DFT results

LiCa2NTe (C2/m, monoclinic)
functional: HSE
computed band gap Eg: 1.32 eV

Ti3WAl2 (P4/mmm, tetragonal), Cr on the W site, sublattice concentration 1/4
functional: HSE
DOS within ~0.4 eV of EF: 0.426 states/eV per atom